DFT results

Compound; Space group; Case; Theory; Remark; Result
monoclinic hafnium(IV) oxide; -; complex formed by an interstitial hydrogen atom and niobium incorporated on the hafnium sublattice (Hᵢ–Nb_{Hf}), charge +1, spin 1/2, about C1 symmetry, nucleus: Nb with 7 O at 2.05 to 2.20 Å and 1 H at 2.33 Å, part of the defect and with the most spin; PBEsol on HSE06 geometries; "transition-metal guests' couplings missed their lab check; much of the isotropic part may be the PAW potential's error; the PAW potential put a test molecule's isotropic part far off; the orbital term is left out, and may be large"; ⁹³Nb Fermi contact hyperfine coupling a_iso -148 MHz
As_Ga near the Al₂O₃/As-terminated In₀.₅Ga₀.₅As(001) interface; -; top interface Al₂O₃/In₀.₅Ga₀.₅As(001) with As termination, no. 1, 2.3 Å on the In₀.₅Ga₀.₅As side; r2SCAN meta-GGA; "one site in one model; shallow levels aren't counted"; "stable charge state at the VBM of In₀.₅Ga₀.₅As 1 e; stable charge state at the CBM of In₀.₅Ga₀.₅As 0.00 e"
amorphous Ga-Zn mixed oxide with a molar Ga-to-Zn ratio of 1:5; -; "Zn atom (bonded to 4 O; 2.66 Å from the defect) at interstitial H (charge -1; as H on metal; nearest metals Zn at 1.6 Å, Zn at 1.7 Å, Zn at 2.7 Å, Zn at 2.9 Å and Zn at 3.0 Å)"; HSE06 on r²SCAN geometries; "such values missed their lab check; a learned potential made the glass; usually not the lowest form at this charge; includes a lasting rearrangement of the glass; the sign means little, as η is near 1"; ⁶⁷Zn quadrupole coupling constant (C_Q) -26.5 MHz
m-zirconium(IV) oxide; -; complex formed by yttrium incorporated on the zirconium sublattice and lanthanum incorporated on the zirconium sublattice (Y_{Zr}–La_{Zr}), charge -1, spin 1/2, about C1 symmetry, nucleus: Zr with 7 O at 2.02 to 2.37 Å, 2.08 Å from the atom with the most spin; DD-PBE0 on HSE06 geometries; this charge is never the stable one; "quadrupole interaction constant eQV_zz/h for zirconium-91 -45.9 MHz; Voronoi spin population of the atom -0.016 electrons"
GaP (gallium monophosphide); -; interstitial boron atom (Bᵢ), defects of charge +1 at 1 × 10²⁰ cm⁻³, no scattering by free electrons or holes; r²SCAN + T-matrix and Boltzmann transport; "this method missed its lab check on dopants that give free carriers; the defect's scattering is probably a little low"; "κL (300 K, boundary MFP 20 nm) 5.87 W m⁻¹ K⁻¹; κL (300 K, boundary MFP 100 nm) 11.0 W m⁻¹ K⁻¹; κL (300 K, boundary MFP 1000 nm) 16.9 W m⁻¹ K⁻¹"
amorphous multicomponent oxide with In, Ga and Zn cations in a mole ratio of 5:1:6; -; "O atom (bonded to 2 In and 2 Zn; 2.55 Å from the defect) at an O vacancy with one H 2.1 Å away (charge -1; as H on metal; the missing O was bonded to 2 In and 2 Zn; the metals nearest to the vacant site are In at 1.4 Å, Zn at 2.2 Å, Zn at 2.6 Å, Zn at 2.7 Å and In at 2.7 Å)"; HSE06 on r²SCAN geometries; "such values missed their lab check; a learned potential made the glass; the structure isn't a minimum in HSE06; it may ionize in a larger cell; metals trap two of the electrons, and in HSE06 such forms are almost never as stable as charge +1"; ¹⁷O quadrupole coupling constant (C_Q) 1.97 MHz
gas-phase ligand exchange Ti(N(CH3)2)2Cl2 + Si2H6 → TiH(N(CH3)2)Cl2 + CH3N(CH3)SiH2SiH3; -; -; PBE0-D3(BJ)//ωB97X-D3(BJ); not checked against measurements; 298 K reaction enthalpy 90.8 kJ/mol
monoclinic gallium sesquioxide; -; complex formed by an oxygen self-interstitial and indium incorporated on the gallium sublattice (Oᵢ–In_{Ga}), most stable geometry for each charge state; r2SCAN meta-GGA; not checked against measurements; "lowest diagonal component of the elastic dipole tensor in its principal axes, for charge state -2 and a Fermi level at the valence band edge (positive if it swells the crystal) 6.7 eV; intermediate principal double-force moment of the defect (elastic dipole, positive = expansive), charge -2, Fermi level at the top of the valence band 23.2 eV; maximum principal elastic dipole, charge -2, EF − E_VBM = 0 (positive for expansion) 26.7 eV"
cubic HfN (hafnium(III) nitride); Fm-3m; vacancy-mediated migration of osmium, substitutional on the N site, paired with a N vacancy, chemical potentials limited by the elemental phases or spontaneous vacancy formation, competing compounds neglected; RPBE on r²SCAN geometries; "the same calculation in r2SCAN missed its lab check; diffusion in real samples may be far faster"; "diffusion activation energy at the equilibrium vacancy concentration under Hf-rich conditions 2.83 eV; diffusion activation energy at the equilibrium vacancy concentration under N-rich conditions 3.59 eV"
a single Zr adatom on W(110); -; -; transition-state theory on r²SCAN+rVV10; this method missed its lab check on barriers; "hopping rate per path in the easiest direction at 25 °C 39000 s⁻¹; hopping rate per path in the easiest direction at 100 °C 1.4e+06 s⁻¹; hopping rate per path in the easiest direction at 250 °C 7.8e+07 s⁻¹; hopping rate per path in the easiest direction at 400 °C 7.3e+08 s⁻¹"
cubic diindium trioxide; -; complex formed by nitrogen incorporated on the oxygen sublattice and gallium incorporated on the indium sublattice (N_{O}–Ga_{In}), charge +1, on the In site with 6 O at 2.13 to 2.23 Å, atom: Ga with 1 N at 1.92 Å and 5 O at 1.96 to 2.36 Å, part of the defect; PBEsol ΔSCF on r²SCAN geometries; such values missed their lab check, which had only other elements; Ga 2p XPS chemical shift vs. Ga on the In site (q = 0) 0.31 eV
zinc blende AlN with In on 4.17% of the cation sites and Lu on 4.17% of the cation sites; -; stress-free, one quasi-random Al44In2Lu2N48 cell; r²SCAN+rVV10; -; "average QTAIM atomic charge of Al 2.49 e; average QTAIM atomic charge of Lu 1.91 e; average QTAIM atomic charge of In 1.51 e; average QTAIM atomic charge of N -2.42 e"